Computed values

Al6CoNi [P-6m2, #187] / r²SCAN / density of states N(E) averaged over approximately E_F ± 0.4 eV: 0.305 states/eV per atom
MoNi14V [Imm2, #44] / HSE03 / density of states N(E) averaged over approximately E_F ± 0.4 eV: 0.804 states/eV per atom
Se3Ta [P2_1/m, #11], Pt-on-Ta substitution (PtTa) (site 2 of 2), substituted fraction x = 1/8 / TM / density of states N(E) averaged over approximately E_F ± 0.4 eV: 0.298 states/eV per atom
Hf3Co2Ga4 [P3] / r²SCAN / density of states N(E) averaged over approximately E_F ± 0.4 eV: 0.468 states/eV per atom
CaLa9Y2 [P4/mmm, #123], neutral interstitial Ca (Ca_i), 24 atoms/cell / r²SCAN / density of states N(E) averaged over approximately E_F ± 0.4 eV: 1.200 states/eV per atom
Co2FeAl [Fm-3m], Li substituting for Fe, 1 in 8 / HISS / density of states N(E) averaged over approximately E_F ± 0.4 eV: 0.312 states/eV per atom / electron spin polarization in an energy window around E_F: -27.65 % / total magnetization of the cell: 46.05 μB / largest single-site spin moment (m_max): 3.357 μB
Hf4NbC5 [R-3m] / PBEsol / density of states N(E) averaged over approximately E_F ± 0.4 eV: 0.215 states/eV per atom
NbMnRuGa [F-43m] / r²SCAN / density of states N(E) averaged over approximately E_F ± 0.4 eV: 0.672 states/eV per atom / electron spin polarization in an energy window around E_F: -90.00 % / largest single-site spin moment (m_max): 1.313 μB
C2NO3Ti6 [C2/m, #12], neutral Ti monovacancy (VTi) (site 2 of 2), 36 atoms/cell / HSE06 / density of states N(E) averaged over approximately E_F ± 0.4 eV: 0.277 states/eV per atom
AgAl2Te4 [P-42m] / mBEEF / density of states N(E) averaged over approximately E_F ± 0.4 eV: 0.404 states/eV per atom
Hf2TiTe6 [P-3m1] / SCAN / density of states N(E) averaged over approximately E_F ± 0.4 eV: 0.325 states/eV per atom
CsCl-type AlIr, Mg-on-Al substitution (MgAl), substituted fraction x = 1/16 / OFR2 / density of states N(E) averaged over approximately E_F ± 0.4 eV: 0.226 states/eV per atom
BMn [Cmcm, #63], Cu-on-Mn substitution (CuMn), substituted fraction x = 1/12 / PBEsol / density of states N(E) averaged over approximately E_F ± 0.4 eV: 0.641 states/eV per atom / electron spin polarization in an energy window around E_F: 16.95 % / total magnetization of the cell: 16.73 μB / largest single-site spin moment (m_max): 1.744 μB
HfNbPtS6 [P3m1, #156], neutral Pt antisite on the S site (PtS) (site 6 of 6), 36 atoms/cell / r2SCAN+D3(BJ) / density of states N(E) averaged over approximately E_F ± 0.4 eV: 0.285 states/eV per atom
Rh5SiTi2 [Pbam, #55], neutral Si antisite on the Rh site (SiRh) (next to 6 Rh, 2 Si and 4 Ti), 32 atoms/cell / PBEsol / density of states N(E) averaged over approximately E_F ± 0.4 eV: 0.394 states/eV per atom
CaPt7Si2Sr2 [C2/m, #12] / HSE12 / density of states N(E) averaged over approximately E_F ± 0.4 eV: 0.259 states/eV per atom